First-principles data

compound & system & functional & remark & result \\
\hline
CH adsorbed on Co/Si-terminated CoSi(100) & supercell area of 1.17 nm² & rev-vdW-DF2 & not checked against measurements; lies above a mixture of thinner and denser layers in rev-vdW-DF2 & E$_{form}$ per adsorbate (mean, 8.5 nm⁻², reference states CH$_{4}$(g), H$_{2}$(g)) 1.79 eV \\
NH$_{2}$ adsorbate layer on the Si termination of TiSi(210) (axis convention b < c < a) & supercell area of 0.97 nm² & rev-vdW-DF2 & not checked against measurements & E$_{form}$ per adsorbate (mean, 1.0 nm⁻², reference states NH$_{3}$(g), H$_{2}$(g)) -0.73 eV; E$_{form}$ per adsorbate (mean, 4.1 nm⁻², reference states NH$_{3}$(g), H$_{2}$(g)) -0.64 eV; E$_{form}$ per adsorbate (mean, 6.2 nm⁻², reference states NH$_{3}$(g), H$_{2}$(g)) -0.52 eV; E$_{form}$ per adsorbate (mean, 8.2 nm⁻², reference states NH$_{3}$(g), H$_{2}$(g)) -0.47 eV; E$_{form}$ per adsorbate (mean, 12.3 nm⁻², reference states NH$_{3}$(g), H$_{2}$(g)) -0.24 eV; E$_{form}$ per adsorbate (mean, 13.3 nm⁻², reference states NH$_{3}$(g), H$_{2}$(g)) -0.18 eV \\